## lanthanum gallium chloride (La3Ga4Cl) (I4/mcm, no. 140), substitutional Ge on the Ga site (Ge_Ga), 1 of 16 replaced
DFT-PBEsol results
N(E) within ~0.4 eV of EF: 0.416 states/eV per atom

## Ti2Pt2NiCuAl2 (P-4m2, no. 115)
DFT-r2SCAN results
N(E) within ~0.4 eV of EF: 0.572 states/eV per atom

## Co3NiAl4 (P4/mmm), neutral O interstitial, 32-atom cell
PBEsol+U results
N(E) within ~0.4 eV of EF: 0.344 states/eV per atom
spin polarization ratio near the Fermi energy: -5.73 %
net spin magnetisation per cell: 9.087 μB
maximum atom-resolved spin moment: 1.263 μB

## CrNi7 (Fm-3m), neutral Cr vacancy, 32-atom cell
DFT-r2SCAN results
N(E) within ~0.4 eV of EF: 1.163 states/eV per atom
spin polarization ratio near the Fermi energy: -38.13 %
net spin magnetisation per cell: 26.05 μB
maximum atom-resolved spin moment: 2.662 μB

## silver gold indium antimonide (Ag2AuIn2Sb2) (P-1, no. 2)
DFT-r2SCAN results
N(E) within ~0.4 eV of EF: 0.340 states/eV per atom

## zirconium sulfide (Zr3S) (Cmcm, no. 63), substitutional Br on the S site (Br_S), 1 of 6 replaced
DFT-r2SCAN results
N(E) within ~0.4 eV of EF: 0.660 states/eV per atom

## cobalt gallium germanide (Co3Ga2Ge2) (Immm, no. 71)
DFT-HSE06 results
N(E) within ~0.4 eV of EF: 0.288 states/eV per atom

## Pt2GeBi (Pbcm)
DFT-HSE06 results
N(E) within ~0.4 eV of EF: 0.367 states/eV per atom

## intermetallic Ti2CrRh (P4/mmm, no. 123), neutral Cr-site vacancy (V_Cr), simulation box of 32 atoms
BLYP results
N(E) within ~0.4 eV of EF: 0.927 states/eV per atom

## intermetallic TiAg2Al9 (P4/mmm, no. 123), substitutional Zn on the Ag site (Zn_Ag), 1 of 8 replaced
optB88-vdW results
N(E) within ~0.4 eV of EF: 0.403 states/eV per atom

## intermetallic MgTiCu4 (F-43m, no. 216), neutral Mg-site vacancy (V_Mg), simulation box of 24 atoms
DFT-r2SCAN results
N(E) within ~0.4 eV of EF: 0.667 states/eV per atom

## hafnium titanium germanide (HfTiGe) (I4/mmm, no. 139)
DFT-HSE06 results
N(E) within ~0.4 eV of EF: 0.683 states/eV per atom

## Ba5NbN4F2 (Amm2, no. 38)
DFT (LDA) results
N(E) within ~0.4 eV of EF: 0.232 states/eV per atom

## barium indium telluride (Ba2InTe4) (P2_1/m, no. 11), neutral In-site vacancy (V_In), simulation box of 28 atoms
DFT-PBEsol results
remark: doubtful
N(E) within ~0.4 eV of EF: 0.581 states/eV per atom

## ZrTaC2 (P3m1), neutral Zr vacancy (site 3 of 3), 36-atom cell
vdW-DF-cx results
N(E) within ~0.4 eV of EF: 0.271 states/eV per atom

## rubidium actinium osmium oxide (Rb2AcOsO6) (Fm-3m, no. 225), substitutional Ba on the Rb site (Ba_Rb), 1 of 8 replaced
SCAN+rVV10 results
N(E) within ~0.4 eV of EF: 0.549 states/eV per atom

## hafnium germanide (Hf2Ge) (I4/mcm, no. 140)
v2-sregTM results
N(E) within ~0.4 eV of EF: 0.427 states/eV per atom

## 1T-tantalum disulfide, substitutional Na on the Ta site (Na_Ta), dopant: Na, 25%
r2SCAN+rVV10 results
N(E) within ~0.4 eV of EF: 0.198 states/eV per atom

## intermetallic Mg3Pt3Al2 (P6_3/mcm, no. 193), substitutional Cd on the Al site (Cd_Al), 1 of 8 replaced
SCAN results
N(E) within ~0.4 eV of EF: 0.363 states/eV per atom

## intermetallic Nb9Mo7 (Pm-3m, no. 221), substitutional Pb on the Mo site (Pb_Mo) (site 2 of 3), 1 of 14 replaced
DFT-HSE06 results
N(E) within ~0.4 eV of EF: 0.595 states/eV per atom

## intermetallic MgGa2 (Fd-3m, no. 227)
vdW-DF2 results
N(E) within ~0.4 eV of EF: 0.543 states/eV per atom

## intermetallic HfIrRh2 (P4/mmm, no. 123)
r2SCAN+rVV10 results
N(E) within ~0.4 eV of EF: 0.792 states/eV per atom

## ordered Sn0.375Si0.625 (P3m1, no. 156), substitutional Al on the Si site (Al_Si) (site 4 of 5), dopant: Al, 20%
DFT-r2SCAN results
N(E) within ~0.4 eV of EF: 0.212 states/eV per atom

## intermetallic MgScNiCu (F-43m, no. 216)
DFT-r2SCAN results
N(E) within ~0.4 eV of EF: 0.625 states/eV per atom

## SrPt6Ga4 (P-6m2), Hg substituting for Ga (9-fold site), 1 in 12
DFT-r2SCAN results
N(E) within ~0.4 eV of EF: 0.324 states/eV per atom

## intermetallic MnFe5Ni6 (P4/mmm, no. 123)
DFT-HSE06 results
N(E) within ~0.4 eV of EF: 0.482 states/eV per atom
spin polarization ratio near the Fermi energy: -59.90 %
maximum atom-resolved spin moment: 3.946 μB

## A15 Mo3Sn (Pm-3n)
DFT (LDA) results
N(E) within ~0.4 eV of EF: 0.582 states/eV per atom

## intermetallic V4W3Mn (P4/mmm, no. 123), neutral vanadium on the Mn site, simulation box of 32 atoms
SOGGA11 results
N(E) within ~0.4 eV of EF: 0.812 states/eV per atom

## intermetallic Pd2Ga2Cd (P-3m1, no. 164)
DFT-r2SCAN results
N(E) within ~0.4 eV of EF: 0.371 states/eV per atom

## HfRh6Ga (P4/mmm)
DFT-r2SCAN results
N(E) within ~0.4 eV of EF: 0.805 states/eV per atom

## 1T-vanadium disulfide, substitutional F on the S site (F_S), dopant: F, 5.56%
rVV10 results
remark: doubtful: the cells may differ in a second way, such as a distortion that only some of them made, so their differences needn't come from the stated change
N(E) within ~0.4 eV of EF: 0.538 states/eV per atom
spin polarization ratio near the Fermi energy: -1.96 %
net spin magnetisation per cell: 7.637 μB
maximum atom-resolved spin moment: 0.851 μB

## ordered Ta0.25Nb0.75As0.5P0.5 (C2, no. 5), neutral As-site vacancy (V_As) (site 2 of 2), simulation box of 32 atoms
DFT-r2SCAN results
N(E) within ~0.4 eV of EF: 0.347 states/eV per atom